Calculated properties

Task: estimate the DD-r2SCANH result for Ba2GdTaO6 (space group Fm-3m).
Answer: maximum local spin moment 6.929 Bohr magnetons